First-principles data

Pb2F3Cl (space group R3m) / PBEsol / density ρ: 6.819 g/cm³ / average nearest-neighbor distance: 2.524 Å / length of lattice vector a: 4.191 Å / unit-cell edge length c: 24.35 Å / d_avg (Pb site to first-shell neighbours): 2.538 Å
TaReS4 (space group P-6m2) / PBE+D3(BJ) / density ρ: 7.663 g/cm³ / average nearest-neighbor distance: 2.425 Å / length of lattice vector a: 3.262 Å / unit-cell edge length c: 11.65 Å / mean distance d_avg of the 6 nearest atoms from the Re site: 2.394 Å